{"formula": "ZnMn8Nb3", "sg": "P3m1", "xc": "HISS", "remark": "doubtful: the average over energy may be far from the value at the Fermi level itself, and can even change the other way", "near-Fermi-level density of states (DOS, window half-width ≈ 0.4 eV) [states/eV per atom]": 0.535}
{"formula": "ZrMgTe2", "sg": "P6_3/mmc", "case": "at 0.5 GPa", "xc": "DFT-HSE06", "calculated band gap [eV]": 0.49}
{"formula": "Au3Li2Ce", "sg": "P4/mmm", "xc": "PBEsol+U", "near-Fermi-level density of states (DOS, window half-width ≈ 0.2 eV) [states/eV per atom]": 1.037}
{"formula": "Sn6H12N3OP", "sg": "R3m", "xc": "r²SCAN+D3(BJ)", "calculated smallest valence-to-conduction band gap at the same k-point [eV]": 2.377}